Calculated properties

At the DFT-r2SCAN level, Mg4Ga3 [P63/m] shows an imaginary dielectric function ε_2 (interband only) at 3 eV of 6.2 and an imaginary dielectric function ε_2 (interband only) at 5 eV of 1.4.